Computed values

B at the Σ13 symmetric tilt grain boundary of bcc Mo with boundary plane (510) and tilt axis [001], one segregated atom for every 0.76 nm² of boundary
functional: GGA-PBEsol
remark: the same calculation in r2SCAN missed its lab check
E_seg at the most stable segregation site, relative to an interstitial site in bulk Mo (negative if bound): -3.95 eV